Crystal	Space group	System	Functional	Remark	Result
intermetallic MgRuSn2	P4_2/mnm, #136	-	Meep, on r²SCAN with the gap of HSE06	-	photomask dense-line image contrast 91.7 %; reticle-induced offset in best focus between two pitches 12.5 nm
palladium aluminum germanide Pd4Al3Ge	R3, #146	-	DFT-r2SCAN	-	cell volume per atom 15 Å3/atom
nickel vanadium oxide NiVO3	P-1, #2	-	r²SCAN+U	-	minimum optical vibrational frequency 185 cm⁻¹
LaHf2Ir2	I4/mmm	(105) surface	DFT-r2SCAN	-	E_surf 1.6 J/m^2
pyrite-type CdS2	Pa-3	-	r²SCAN's bands fitted to HSE06's (with spin-orbit coupling)	-	band gap used in the calculation (HSE06 with spin-orbit coupling) 2.19 eV
NbAsO5	C2/c	-	r²SCAN+rVV10	-	elastic shear modulus 145 GPa; E 364 GPa
MnV(P2O7)2	P1	-	Boltzmann equation in r²SCAN+U	without scattering by spins	ratio of κph along the most conductive direction to that along the least conductive (300 K, Boltzmann equation, r²SCAN+U) 1.90; lowest directional κL at 300 K (r2SCAN+U, phonon BTE) 2.18 W/(m K); average lattice thermal conductivity at 300 K (r2SCAN+U) 2.97 W/(m K)
potassium nickel selenide K2Ni3Se4	Fddd, #70	temperature: 600, doping: 19	a constant relaxation time in r²SCAN with spin-orbit coupling	-	Seebeck coefficient at 600 K and an electron concentration of 10¹⁹ cm⁻³ in the constant relaxation time approximation -514 μV K⁻¹; p-type Seebeck coefficient S (10¹⁹ cm⁻³, 600 K, CRTA) 510 μV K⁻¹
(100) Ge5Te6 surface	C2/m, #12	-	r²SCAN+D4	-	E_vac − EF 4.9 eV
cesium rhodium antimonide CsRh4Sb12	Im-3, #204	-	DFT-r2SCAN	-	E_form -0.5 eV/atom
calcium beryllium oxide CaBeO2	P3_121, #152	-	DFT-r2SCAN	-	elastic shear modulus 86 GPa; E 216 GPa
H2HfS	P-3m1, #164	-	DFT-HSE06	-	theoretical VBM–CBM gap 1.6 eV